{"compound": "the reaction (CH3)2NNH2* → N(CH3)2* + NH2* on Mo(110) precovered with 1.1 PhMe per nm²", "system": "1.75 nm² cell", "method": "harmonic transition-state theory on RPBE//rev-vdW-DF2", "remark": "any barrier to entering the layer is left out; may be too fast, as any rise to the separated fragments isn't counted", "base-10 logarithm of the reaction probability per incident gas molecule at 300 °C, if not blocked by the layer": -4.0}
{"compound": "3C-SiC", "space_group": "F-43m", "system": "P on Si's site next to interstitial H, 3C polytype, charge +1, spin 1/2, about C3v symmetry, nucleus: C with 1 P at 1.77 Å and 3 Si at 1.92 Å, 1.77 Å from the atom with the most spin, mean of 3 alike", "method": "DFT-HSE06", "remark": "this charge is never the stable one", "A(¹³C) principal value (smallest in magnitude) [MHz]": 6.39, "principal ¹³C hyperfine coupling constant of intermediate magnitude [MHz]": 6.87, "¹³C hyperfine principal value Azz (largest in magnitude) [MHz]": 20.0, "part of the ¹³C hyperfine constant a_iso due to core-electron spin polarization [MHz]": -2.49}
{"compound": "Al (aluminium)", "space_group": "#225", "system": "Ga impurity", "method": "optB86b-vdW on r²SCAN geometries", "remark": "the same calculation in r2SCAN missed its lab check on differences between solutes", "equilibrium Ea for diffusion via vacancies, from the ground-state site [eV]": 1.02}
{"compound": "[Ru(C2O4)2(H2O)2]²⁻(aq)", "system": "octahedral, singlet, ligand bound by 4 carboxyl O; ligand, in any protonation state: oxalate", "method": "B3LYP-D4/C-PCM with no outer waters", "harmonic wavenumber of the highest-frequency mode [cm-1]": 3807}
{"compound": "a-SiO2 terminated by OSi(CH3)3 (2.1 nm⁻²) and OH (2.1 nm⁻²)", "system": "O atom (bonded to C and Si of the surface) of reacted atomic O (turned into CH3O (with CH3 from the slab, on Si)), adsorbate coverage of 0.69 per nm²", "method": "r²SCAN on r²SCAN+rVV10 geometries", "remark": "one small patch, and a learned potential made the glass; the surface is metastable, as it has a lower form; other products may be lower", "ground-state q_Bader(O) [e]": -1.39, "Bader charge of O with the core hole (hole charge included) [e]": -0.78, "change in adsorbate Bader electron population from the ground state to the core-hole state (overestimates electron transfer)": 0.39}
{"compound": "the reaction Al(C2H5)* → Al* + C2H5* on Al-terminated Ni2Al3(10-11)", "method": "rev-vdW-DF2", "remark": "the barrier may be too low, as DFT didn't follow the whole path", "length of the breaking Al-C bond in the transition state [Å]": 2.43, "abs(ν_imag) at the TS, rigid slab [cm-1]": 51, "net charge on the adsorbate at the saddle point (Bader partitioning) [e]": -0.57, "ZPE(TS) − ZPE(reactant state) [eV]": -0.05}
{"compound": "gaseous Al(nPr)Cl2", "system": "name: dichloro(propyl)aluminium", "method": "binary-encounter-Bethe (BEB) theory on G0W0 levels//ωB97X-D3(BJ)", "remark": "not checked against measurements", "electron-impact ionization rate constant (Maxwellian EEDF, Te = 2 eV) [m³/s]": 3e-16, "electron-impact ionization rate constant (Maxwellian EEDF, Te = 3 eV) [m³/s]": 3.1e-15, "electron-impact ionization rate constant (Maxwellian EEDF, Te = 5 eV) [m³/s]": 2.3e-14, "electron-impact ionization rate constant (Maxwellian EEDF, Te = 10 eV) [m³/s]": 1.3e-13}
{"compound": "an N vacancy near the interface of SiO2 on GaN(1-100)", "system": "0.5 Å into the GaN from interface 1, total charge +1, reaction: the N vacancy + H2 → 2 H on its cations", "method": "HISS + transition-state theory with a kT/h prefactor", "remark": "one path at one site in one model; may include a change elsewhere in the stack; only one step of a longer route, starting from an intermediate; not checked against measurements", "log10 of the ZPE-corrected forward rate constant in s⁻¹ at 125 °C": 8.6, "log10 of the ZPE-corrected forward rate constant in s⁻¹ at 400 °C": 10.6, "common logarithm of the zero-point-corrected back-reaction rate in s⁻¹ at 125 °C": -8.5, "common logarithm of the zero-point-corrected back-reaction rate in s⁻¹ at 400 °C": 0.5}